Calculations on an O atom (bonded to 1 In, 2 Ga and 1 Zn; 3.77 Å from the defect) at an O vacancy holding two H (charge 0; as two H on metals; the missing O was bonded to 3 Ga; nearest metals Ga at 1.6 Å, Ga at 2.1 Å, Ga at 2.8 Å, Ga at 2.9 Å and Zn at 3.3 Å) in amorphous InGaZnO₄ cooled from the melt at 3 K/ps with r²SCAN (remark: not checked against measurements; a learned potential made the glass; includes a lasting rearrangement of the glass; with the core hole its sign may differ) yield an initial-state O 1s core-level binding energy shift relative to the O average in the defect-free film of 0.27 eV and an initial-state O 1s core-level binding energy shift relative to the same atom in the defect-free structure of -0.13 eV.

With transition-state theory on r2SCAN+rVV10, we obtain for the reaction Ru(tmm)(CO)3 → Ru(tmm)(CO)2* + CO (Ru(tmm)(CO)3 = tricarbonyl(trimethylenemethane)ruthenium) at a full inhibitor layer of CF3COOH (bound by CF3COOH + NH2* → C2O2F3* + NH3; 3.4 per nm²), less one molecule per cell, on amorphous Si₃N₄, surface groups: 4.3 NH₂/nm² + 4.3 NH/nm² (A = 1.16 nm², P = 10 Pa) (remark: not checked against measurements; an unconfirmed saddle; its edge-sharing tetrahedra may be unusually reactive; one patch of a glass that a learned potential made; the slab has a lower form; with estimated vibrations) an Arrhenius activation energy for reaction from the adsorbed state (250 °C) of 1.86 eV, a log10 of the forward prefactor in s⁻¹ at 250 °C, with the adsorbed state as the initial state of 13.5, a log10 of the rate constant from the adsorbed state in s⁻¹ at 250 °C of -4.5, a log10(k_−1/s⁻¹) for the reverse step at 250 °C of 7.8 and a log10 of the fraction of impinging molecules that react at 250 °C of -15.7.